Calculated properties

Formula	Space group	System	Method	Remark	Result	lab value
K<sub>2</sub>Na<sub>2</sub>SiCN<sub>4</sub>	Cm, monoclinic	-	r2SCAN	-	direction-averaged optical dielectric constant 3.000; n<sub>∞</sub> (orientational average) 1.732	-
BaSrMg2SeS3	Pmm2	-	PBEsol	-	direction-averaged optical dielectric constant 5.335; n<sub>∞</sub> (orientational average) 2.310	-
Rb6OTe2	P-3m1	-	PBEsol	-	direction-averaged optical dielectric constant 4.219; n<sub>∞</sub> (orientational average) 2.054	-
Li2ThGeSe3S	Pm	-	PBEsol	-	direction-averaged optical dielectric constant 9.130; n<sub>∞</sub> (orientational average) 3.022	-
BeCd<sub>2</sub>Se<sub>3</sub>	P3m1, trigonal	-	PBEsol	doubtful	direction-averaged optical dielectric constant 7.348; average lattice thermal conductivity at room temperature 2.776 W/(m K); lattice contribution to the thermal conductivity normal to the c axis at room temperature 2.928 W/(m K); average lattice thermal conductivity of the isotopically pure crystal at room temperature 2.820 W/(m K); n<sub>∞</sub> (orientational average) 2.711	-
Al2Si2O7	C2/m	-	PBEsol	-	direction-averaged optical dielectric constant 3.074; n<sub>∞</sub> (orientational average) 1.753	Al2Si2O7 (high-pressure phase): refractive index 1.757 (at 589 nm, mean index, synthesised above about 100 kbar, possible OH content)
Li<sub>2</sub>BeSiTe<sub>4</sub>	I-4, tetragonal	-	SG4	-	direction-averaged optical dielectric constant 7.188; n<sub>∞</sub> (orientational average) 2.681; n<sub>e</sub> − n<sub>o</sub> 0.097	-
CsRbSiH<sub>6</sub>	F-43m, cubic	-	PBEsol	-	direction-averaged optical dielectric constant 3.229; n<sub>∞</sub> (orientational average) 1.797; n<sub>e</sub> − n<sub>o</sub> 0.000	-
Bi<sub>6</sub>WO<sub>12</sub>	R-3, rhombohedral	shear strain of +4.5% between the [1-100] and [11-20] directions	r²SCAN+D3(BJ)	-	direction-averaged optical dielectric constant 6.027; n<sub>∞</sub> (orientational average) 2.455	-
RbKAuAs	P2<sub>1</sub>/m, monoclinic	(010) plane strained biaxially by -0.75%	SG4	doubtful	direction-averaged optical dielectric constant 7.140; n<sub>∞</sub> (orientational average) 2.672	-
CaZn2H3O3F3	Cm	-	r2SCAN	-	direction-averaged optical dielectric constant 2.467; n<sub>∞</sub> (orientational average) 1.571	-
Mg2Cd3S4Se	Imm2	on the lattice of Mg2Zn3S4Se	r2SCAN	-	direction-averaged optical dielectric constant 4.885; n<sub>∞</sub> (orientational average) 2.210	-
Rb<sub>2</sub>SeCl<sub>4</sub>IBr	I4mm, tetragonal	shear strain of +2.25% between the [100] and [001] directions	r2SCAN	-	direction-averaged optical dielectric constant 3.833; n<sub>∞</sub> (orientational average) 1.958	-
Rb<sub>3</sub>ClI<sub>2</sub>	Immm, orthorhombic	-	r2SCAN	-	direction-averaged optical dielectric constant 2.534; n<sub>∞</sub> (orientational average) 1.592	-
Cd<sub>2</sub>HfSnO<sub>6</sub>	R3, rhombohedral	-	PBEsol	-	direction-averaged optical dielectric constant 4.997; n<sub>∞</sub> (orientational average) 2.236	-
rutile (titanium dioxide)	-	-	LDA	-	direction-averaged optical dielectric constant 8.153; n<sub>∞</sub> (orientational average) 2.855; n<sub>e</sub> − n<sub>o</sub> 0.241	electronic permittivity 7.37 (rutile, weighted mean over directions), refractive index 2.9 (rutile, larger of the two principal indices), size of the birefringence 0.287 (rutile, at 589 nm)
Cd<sub>4</sub>Al<sub>3</sub>GaAs<sub>4</sub>O<sub>4</sub>	P1, triclinic	lattice parameters set to Mg<sub>4</sub>Al<sub>3</sub>GaAs<sub>4</sub>O<sub>4</sub> values	HLE16	-	direction-averaged optical dielectric constant 6.570; n<sub>∞</sub> (orientational average) 2.563	-
Al<sub>6</sub>WO<sub>12</sub>	R-3, rhombohedral	external pressure of 6 GPa	LDA	-	direction-averaged optical dielectric constant 4.287; n<sub>∞</sub> (orientational average) 2.071; n<sub>e</sub> − n<sub>o</sub> -0.042	-
ordered Cd<sub>0.5</sub>Zn<sub>0.5</sub>S	I-42d, tetragonal	-	PBEsol	-	direction-averaged optical dielectric constant 6.274; n<sub>∞</sub> (orientational average) 2.505	-
tantalum pentoxide	Pmmn, orthorhombic	(001) plane strained biaxially by +4.5%	PBEsol	-	direction-averaged optical dielectric constant 5.500; n<sub>∞</sub> (orientational average) 2.345	unstrained Ta2O5 (phase not stated): electronic permittivity 4.84 (from refractive index squared), refractive index 2.28 (at 400 nm)
tin dioxide	P2<sub>1</sub>, monoclinic	-	PBEsol	-	direction-averaged optical dielectric constant 3.094; n<sub>∞</sub> (orientational average) 1.759	SnO2 (P42/mnm): electronic permittivity 4.1 (approximate value); SnO2 (rutile, P42/mnm): refractive index 2 (approximate)
TiGeO<sub>4</sub>	I-4m2, tetragonal	(110) plane strained biaxially by -1.2%	r²SCAN+D3(BJ)	-	direction-averaged optical dielectric constant 4.848; n<sub>∞</sub> (orientational average) 2.202	-
tetragonal YNbO4	I41/a	-	r2SCAN	-	direction-averaged optical dielectric constant 4.421; n<sub>∞</sub> (orientational average) 2.103; n<sub>e</sub> − n<sub>o</sub> -0.065	-
TiPb<sub>2</sub>O<sub>6</sub>	P-31m, trigonal	-	r2SCAN	-	direction-averaged optical dielectric constant 7.226; n<sub>∞</sub> (orientational average) 2.688	-